[RPA@PBEsol] trigonal AuCo3Sn2 [P-3m1], magnetic ordering: ferromagnetic (remark: doubtful: it includes the strain energy of another functional's geometry): formation energy = 0.09 eV atom⁻¹